Simulation summary

AlBi2O6Sc (space group No. 14) by r2SCAN → number of electrons in occupied 3p states per Al atom 0.6, aluminum 3p band centre (filled states only, valence band top at zero) -4.44 eV, number of electrons in occupied 2p states per O atom 5.0, oxygen 2p band centre (filled states only, valence band top at zero) -2.90 eV
C2K2O6Pd (space group No. 12) by r2SCAN → number of electrons in occupied 2p states per O atom 4.8, oxygen 2p band centre (filled states only, valence band top at zero) -4.00 eV
As3Cd4Na (space group No. 166) by r2SCAN → number of electrons in occupied 4d states per Cd atom 10, EF-referenced center of mass of the occupied Cd 4d partial DOS -9.01 eV, number of electrons in occupied 4s states per As atom 1.8, EF-referenced center of mass of the occupied As 4s partial DOS -10.77 eV, number of electrons in occupied 4p states per As atom 4.6, EF-referenced center of mass of the occupied As 4p partial DOS -2.45 eV
Al2AuLaPd (space group No. 129) by r2SCAN → number of electrons in occupied 5d states per La atom 2.1, EF-referenced center of mass of the occupied La 5d partial DOS -2.22 eV, number of electrons in occupied 4f states per La atom 0.1, EF-referenced center of mass of the occupied La 4f partial DOS -1.81 eV, number of electrons in occupied 4d states per Pd atom 9.3, EF-referenced center of mass of the occupied Pd 4d partial DOS -3.61 eV
C18H15CrNO3 (space group No. 2) by r2SCAN+rVV10 → number of electrons in occupied 2p states per N atom 3.6, nitrogen 2p band centre (filled states only, valence band top at zero) -3.90 eV, number of electrons in occupied 1s states per H atom 0.7, hydrogen 1s band centre (filled states only, valence band top at zero) -6.07 eV, number of electrons in occupied 3d states per Cr atom 5.3, chromium 3d band centre (filled states only, valence band top at zero) -1.32 eV
LaRhSn2 (space group No. 63) by r2SCAN → number of electrons in occupied 5d states per La atom 2.1, EF-referenced center of mass of the occupied La 5d partial DOS -2.12 eV, number of electrons in occupied 4f states per La atom 0.2, EF-referenced center of mass of the occupied La 4f partial DOS -1.50 eV, number of electrons in occupied 4d states per Rh atom 8.5, EF-referenced center of mass of the occupied Rh 4d partial DOS -2.43 eV
C10H8N2O4Zn (space group No. 2) by r2SCAN+rVV10 → number of electrons in occupied 2p states per N atom 2.7, nitrogen 2p band centre (filled states only, valence band top at zero) -6.93 eV, number of electrons in occupied 1s states per H atom 0.7, hydrogen 1s band centre (filled states only, valence band top at zero) -6.34 eV, number of electrons in occupied 3d states per Zn atom 10, zinc 3d band centre (filled states only, valence band top at zero) -4.72 eV
Ni2SnTb6 (space group No. 71) by r2SCAN → number of electrons in occupied 5p states per Sn atom 3.1, EF-referenced center of mass of the occupied Sn 5p partial DOS -2.40 eV
Ru4TaTi3 (space group No. 139) by r2SCAN → number of electrons in occupied 3d states per Ti atom 2.7, EF-referenced center of mass of the occupied Ti 3d partial DOS -3.06 eV, number of electrons in occupied 5d states per Ta atom 3.8, EF-referenced center of mass of the occupied Ta 5d partial DOS -3.78 eV, number of electrons in occupied 4d states per Ru atom 7.4, EF-referenced center of mass of the occupied Ru 4d partial DOS -3.50 eV
Sr2InZrO6 (space group P21/c) by r2SCAN → number of electrons in occupied 2p states per O atom 5.0, EF-referenced center of mass of the occupied O 2p partial DOS -1.47 eV
CMn2Si2Y (space group No. 123) by r2SCAN → number of electrons in occupied 4d states per Y atom 2.3, EF-referenced center of mass of the occupied Y 4d partial DOS -3.30 eV, number of electrons in occupied 3d states per Mn atom 5.8, EF-referenced center of mass of the occupied Mn 3d partial DOS -2.73 eV, number of electrons in occupied 3p states per Si atom 2.9, EF-referenced center of mass of the occupied Si 3p partial DOS -3.86 eV
Cu3Mg2Pd4 (space group No. 12) by r2SCAN → number of electrons in occupied 4d states per Pd atom 9.6, EF-referenced center of mass of the occupied Pd 4d partial DOS -2.98 eV, number of electrons in occupied 3d states per Cu atom 9.8, EF-referenced center of mass of the occupied Cu 3d partial DOS -2.56 eV
KTbO2 (space group R-3m) by r2SCAN → number of electrons in occupied 3p states per K atom 6.0, potassium 3p band centre (filled states only, valence band top at zero) -12.19 eV, number of electrons in occupied 5d states per Tb atom 1.3, terbium 5d band centre (filled states only, valence band top at zero) -1.59 eV, number of electrons in occupied 2p states per O atom 5.0, oxygen 2p band centre (filled states only, valence band top at zero) -1.05 eV
Li3Cr2UTe6 (space group C2/m) by r2SCAN+rVV10 → number of electrons in occupied 3d states per Cr atom 4.8, EF-referenced center of mass of the occupied Cr 3d partial DOS -2.60 eV, number of electrons in occupied 6d states per U atom 2.3, number of electrons in occupied 5f states per U atom 3.1, EF-referenced center of mass of the occupied U 5f partial DOS -0.76 eV, number of electrons in occupied 5s states per Te atom 1.7
CeEuNi2Sn4 (space group No. 38) by r2SCAN → number of electrons in occupied 5p states per Sn atom 2.8, EF-referenced center of mass of the occupied Sn 5p partial DOS -2.90 eV
Mg4MnAu5 (space group P4/mmm) by r2SCAN → number of electrons in occupied 3d states per Mn atom 5.5, EF-referenced center of mass of the occupied Mn 3d partial DOS -3.47 eV, number of electrons in occupied 5d states per Au atom 9.8, EF-referenced center of mass of the occupied Au 5d partial DOS -5.08 eV